Calculated properties

[r2SCAN+rVV10 shifted to the HSE06 gap] Tl2SmP2S7 (C2/c): principal refractive index at 589 nm (axis inclined 52° to c) = 2.46, refractive index n_b at 589 nm = 2.57, n (λ = 589 nm, E at 20° to a) = 2.60
[r2SCAN+rVV10 shifted to the HSE06 gap] K3UPu2S6 (C2/m): n (λ = 589 nm, E at 6° to a) = 2.15, refractive index n_b at 589 nm = 2.29, principal refractive index at 589 nm (axis nearly normal to the ab plane) = 2.22
[r2SCAN shifted to the HSE06 gap with spin–orbit coupling] Pb2(SO4)F2 (C2/c): refractive index n_b at 589 nm = 1.94, principal refractive index at 589 nm (axis inclined 3° to c) = 1.94, refractive index n for 589 nm light polarised nearly normal to the b–c plane = 1.96 [experiment: refractive index = 1.872 (grandreefite, single crystal, at 589 nm, least principal value)]
[r2SCAN+U shifted to the HSE06 gap] Fe3Cr2Sb(PO4)6 (P1): n (λ = 589 nm, E at 50° to b) = 1.44, principal refractive index at 589 nm (axis inclined 31° to c) = 1.71, n (λ = 589 nm, E at 55° to b) = 1.76
[r2SCAN shifted to the HSE06 gap] Rb4MoF10 (Cm): RI (589 nm, ⊥ bc plane) = 1.52, refractive index n_b at 589 nm = 1.56, refractive index n in the crystallographic c direction at λ = 589 nm = 1.57
[r2SCAN shifted to the HSE06 gap] RbCuF5 (P4/mmm): ordinary-ray index of refraction at a wavelength of 589 nm = 1.84, refractive index n in the crystallographic c direction at λ = 589 nm = 3.89
[r2SCAN+rVV10 shifted to the HSE06 gap] HgVO3 (P-1): principal refractive index at 589 nm (axis inclined 43° to c) = 2.40, n (λ = 589 nm, E at 29° to a) = 2.51, n (λ = 589 nm, E at 46° to b) = 2.85
[r2SCAN shifted to the HSE06 gap] SrNb2O3(PO4)2 (R-3m): ordinary-ray index of refraction at a wavelength of 589 nm = 1.99, refractive index n in the crystallographic c direction at λ = 589 nm = 1.94
[r2SCAN+rVV10 shifted to the HSE06 gap] C17H18N2O (P2_1): principal refractive index at 589 nm (axis inclined 48° to c) = 1.71, n (λ = 589 nm, E at 25° to a) = 1.74, refractive index n_b at 589 nm = 1.87
[r2SCAN shifted to the HSE06 gap] CuHgF4 (I4/mcm): ordinary-ray index of refraction at a wavelength of 589 nm = 1.69, refractive index n in the crystallographic c direction at λ = 589 nm = 1.73
[r2SCAN+rVV10 shifted to the HSE06 gap] CaCl2·4H2O (P21/c): refractive index n_b at 589 nm = 1.51, principal refractive index at 589 nm (axis inclined 16° to c) = 1.55, n (λ = 589 nm, E at 36° to a) = 1.55
[r2SCAN shifted to the HSE06 gap] Ce6TiSi2S14 (P3): ordinary-ray index of refraction at a wavelength of 589 nm = 2.60, refractive index n in the crystallographic c direction at λ = 589 nm = 2.49
[r2SCAN+U shifted to the HSE06 gap] Mn3(PO4)2 (P-1): principal refractive index at 589 nm (axis inclined 31° to c) = 1.70, n (λ = 589 nm, E at 10° to b) = 1.73, n (λ = 589 nm, E at 45° to a) = 1.73
[r2SCAN+rVV10 shifted to the HSE06 gap] C11H10N2 (P-1): n (λ = 589 nm, E at 25° to a) = 1.53, principal refractive index at 589 nm (axis inclined 33° to c) = 1.95, n (λ = 589 nm, E at 35° to b) = 2.10
[r2SCAN+rVV10 shifted to the HSE06 gap] ZnGaAlTe4 (I-4): ordinary-ray index of refraction at a wavelength of 589 nm = 3.25, refractive index n in the crystallographic c direction at λ = 589 nm = 3.31
[r2SCAN+rVV10 shifted to the HSE06 gap] Rb2Ag2HfSe4 (C222): n (E ∥ a, λ = 589 nm) = 2.42, refractive index n_b at 589 nm = 2.40, refractive index n in the crystallographic c direction at λ = 589 nm = 2.41
[r2SCAN+rVV10 shifted to the HSE06 gap] Tl2Sr3I8 (C2/m): principal refractive index at 589 nm (axis nearly normal to the ab plane) = 1.99, refractive index n_b at 589 nm = 1.99, n (λ = 589 nm, E at 6° to a) = 2.04
[r2SCAN shifted to the HSE06 gap] Ba3TeO6 (R-3): ordinary-ray index of refraction at a wavelength of 589 nm = 1.92, refractive index n in the crystallographic c direction at λ = 589 nm = 1.89
[r2SCAN+rVV10 shifted to the HSE06 gap] PuHI2 (R3m): ordinary-ray index of refraction at a wavelength of 589 nm = 2.28, refractive index n in the crystallographic c direction at λ = 589 nm = 2.23
[r2SCAN+rVV10 shifted to the HSE06 gap] Cs2GaBr5 (I4mm): ordinary-ray index of refraction at a wavelength of 589 nm = 1.82, refractive index n in the crystallographic c direction at λ = 589 nm = 1.76
[r2SCAN shifted to the HSE06 gap] RbNbMoO6 (P3): ordinary-ray index of refraction at a wavelength of 589 nm = 2.12, refractive index n in the crystallographic c direction at λ = 589 nm = 1.85
[r2SCAN shifted to the HSE06 gap] Sr3HgPtO6 (R-3c): ordinary-ray index of refraction at a wavelength of 589 nm = 2.19, refractive index n in the crystallographic c direction at λ = 589 nm = 2.44
[r2SCAN shifted to the HSE06 gap] LiSrNpO5 (C2/c): n (λ = 589 nm, E at 48° to a) = 2.03, refractive index n_b at 589 nm = 2.05, principal refractive index at 589 nm (axis inclined 22° to c) = 2.07
[r2SCAN shifted to the HSE06 gap] Rb2PbCeO4 (P2/m): principal refractive index at 589 nm (axis nearly normal to the ab plane) = 2.01, refractive index n_b at 589 nm = 2.14, n (λ = 589 nm, E at 10° to a) = 2.25